orthorhombic La2FeNiGe4 [Amm2], neutral V_Ni, 32-atom host supercell; PBEsol+DMFT; largest lasting moment of a d shell in the paramagnet 1.216 μB; largest instantaneous moment of a d shell 2.045 μB
hexagonal CoPtNi6 [P-6m2], neutral Co_Ni (site 1 of 2), 24-atom host supercell; PBEsol+DMFT; largest lasting moment of a d shell in the paramagnet 1.537 μB; largest instantaneous moment of a d shell 1.858 μB
NbRh [P4/mmm]; PBEsol+DMFT; largest lasting moment of a d shell in the paramagnet 0.136 μB; largest instantaneous moment of a d shell 1.728 μB
cubic Fe3Ge [Fm-3m], Ag_Fe (next to 8 Fe), sublattice concentration 1/24; PBEsol+DMFT; largest lasting moment of a d shell in the paramagnet 2.349 μB; largest instantaneous moment of a d shell 2.608 μB